HfNi$_2$Si$_2$ (I4/mmm), iron on the silicon site, 1 in 10 by r²SCAN => lattice constant a 3.719 Å, lattice constant c 9.692 Å, mean distance from the doped site to its 5 nearest neighbours 2.295 Å, change in volume per atom 0.449 %
In$_5$Sn$_6$ (C2/m) by GGA-PBEsol => lattice constant a 6.419 Å, lattice constant b 11.79 Å, lattice constant c 8.279 Å, density 7.207 g/cm³, mean distance to the nearest neighbour 3.084 Å, β of the conventional cell 108.9 °
Sc$_2$GeTe (R3m) by r²SCAN => lattice constant a 4.004 Å, lattice constant c 20.43 Å
Fe$_5$Ge$_3$ (P6$_3$/mcm), cobalt on the iron site (8-fold site), 1 in 20 by r²SCAN => lattice constant a 6.992 Å, lattice constant c 4.806 Å, mean distance from the doped site to its 8 nearest neighbours 2.437 Å, change in volume per atom -1.433 %
ilmenite-type MgGeO3 (R-3), Co substituting for Mg, 12.5% Co by HSE => lattice constant a 4.938 Å, lattice constant c 13.77 Å, mean distance from the doped site to its 6 nearest neighbours 2.121 Å, change in volume per atom 0.223 %
Al$_2$SiO$_5$ (Pnnm), mercury on the aluminum site (5-fold site), 1 in 8 by HSE => lattice constant a 8.144 Å, lattice constant b 8.095 Å, lattice constant c 5.555 Å, mean distance from the doped site to its 5 nearest neighbours 2.116 Å, change in volume per atom 7.021 %
Pd2TlSe3 (P-3m1), Al substituting for Tl, 25% Al by r²SCAN (remark: doubtful: two programs disagree under PBEsol) => lattice constant a 7.483 Å, lattice constant c 5.384 Å, mean distance from the doped site to its 6 nearest neighbours 2.746 Å, change in volume per atom -8.163 %
L12 MnPt3 (Pm-3m), Co substituting for Mn, 11.1% Co by GGA-PBEsol => lattice constant a 3.870 Å, mean distance from the doped site to its 12 nearest neighbours 2.721 Å, change in volume per atom -0.219 %
KNCO (R3m), silicon on the nitrogen site, 1 in 16 by GGA-PBEsol => lattice constant a 4.181 Å, lattice constant c 15.90 Å, mean distance from the doped site to its nearest neighbour 1.719 Å, change in volume per atom 2.561 %
Ta$_3$B$_2$ (P4/mbm), sodium on the tantalum site (12-fold site), 1 in 18 by r²SCAN => lattice constant a 6.185 Å, lattice constant c 3.292 Å, mean distance from the doped site to its 12 nearest neighbours 2.730 Å, change in volume per atom -0.058 %
LaScIn (P4/nmm) by r²SCAN => lattice constant a 4.824 Å, lattice constant c 7.774 Å
layered perovskite Sr$_2$VO$_4$, ruthenium on the vanadium site, 1 in 5 by r²SCAN (remark: doubtful) => lattice constant a 3.799 Å, lattice constant c 12.74 Å, mean distance from the doped site to its 6 nearest neighbours 2.011 Å, change in volume per atom 0.567 %